DFT results

We ran PBE on CuScF₆ (P2₁/c) and found that its calculated density is 3.11 g/cm³, its formation energy with respect to competing phases is 27 meV per atom and its energy of cohesion is 4.44 eV atom⁻¹.
When ZrNi₂ZnSb₂ (R3m) is calculated with r²SCAN, the calculated density is 7.86 g/cm³, the formation energy with respect to competing phases is 20 meV per atom, the energy of cohesion is 4.11 eV atom⁻¹ and the D(EF) is 0.16 per eV per atom.
We ran PBE on CsB₂F₇ (P2₁2₁2) and found that its calculated density is 2.59 g/cm³, its formation energy with respect to competing phases is 3 meV per atom and its energy of cohesion is 5.08 eV atom⁻¹.
We ran r²SCAN on ZnPt(CN)₃ (C2/m) and found that its calculated density is 4.31 g/cm³ and its energy of cohesion is 5.42 eV atom⁻¹.
We ran r²SCAN on RbF3 (P213) and found that its calculated density is 2.99 g/cm³, its formation energy with respect to competing phases is 8 meV per atom and its energy of cohesion is 2.40 eV atom⁻¹.
When U₂O₃Cl₄ (P2/m) is calculated with r2SCAN+rVV10, the calculated density is 5.07 g/cm³, the formation energy with respect to competing phases is 10 meV per atom and the energy of cohesion is 5.61 eV atom⁻¹.
When Mn₂Ni₄AlGe (R3̄m) is calculated with r²SCAN, the calculated density is 7.70 g/cm³, the formation energy with respect to competing phases is 8 meV per atom, the energy of cohesion is 4.46 eV atom⁻¹ and the D(EF) is 0.56 per eV per atom.
We ran r2SCAN+rVV10 on YFe₂Br (P3̄m1) and found that its calculated density is 5.43 g/cm³, its formation energy with respect to competing phases is 83 meV per atom, its energy of cohesion is 4.58 eV atom⁻¹ and its D(EF) is 0.32 per eV per atom.
We ran r²SCAN on RbBe₂F₅ (P321) and found that its calculated density is 2.87 g/cm³, its formation energy with respect to competing phases is -7 meV per atom and its energy of cohesion is 5.02 eV atom⁻¹.
When LaRuSb (P2₁3) is calculated with r²SCAN, the calculated density is 7.29 g/cm³, the energy of cohesion is 4.89 eV atom⁻¹ and the D(EF) is 0.385 per eV per atom.
When LiV₄O₈ (C2/m) is calculated with r2SCAN+U, the calculated density is 4.00 g/cm³, the formation energy with respect to competing phases is 55 meV per atom and the D(EF) is 0.09 per eV per atom.
We ran r²SCAN on CsBiTa2O7 (Amm2) and found that its calculated density is 7.72 g/cm³, its formation energy with respect to competing phases is 35 meV per atom and its energy of cohesion is 6.12 eV atom⁻¹.
When SbS2ClF6 (P1) is calculated with rev-vdW-DF2, the calculated density is 2.95 g/cm³.
We ran r2SCAN+U on RbCuFeF7 (C2) and found that its calculated density is 4.04 g/cm³ and its formation energy with respect to competing phases is -2 meV per atom.
We ran r²SCAN on Dy₄MgSb₅ (I4/m) and found that its calculated density is 7.28 g/cm³, its formation energy with respect to competing phases is 87 meV per atom and its D(EF) is 0.33 per eV per atom.
When LiPd₂F₆ (C2/c) is calculated with r²SCAN, the calculated density is 5.12 g/cm³, the formation energy with respect to competing phases is 15 meV per atom and the energy of cohesion is 3.51 eV atom⁻¹.